First-principles data

| Compound | Symmetry | System | Theory | Result |
|---|---|---|---|---|
| Hf3Zr2C5 | C2/m | +0.8% uniaxial strain along [001] | PBE | maximum first-shell bond length around carbon 2.353 angstrom; mean ε_trans -0.169 % |
| Ta2NbMoC4 | Cm | +2.4% biaxial strain in the (001) plane | PBE | maximum first-shell bond length around carbon 2.331 angstrom; strain perpendicular to the (001) plane -1.325 % |
| IrCS4 | P21/c | +1.5% uniaxial strain along [100] | PBEsol | maximum first-shell bond length around carbon 1.575 angstrom; mean ε_trans -0.139 % |
| GeSi3C3Sn | Pm | at 5 GPa | LDA | maximum first-shell bond length around carbon 1.926 angstrom; relative volume variation -3.097 % |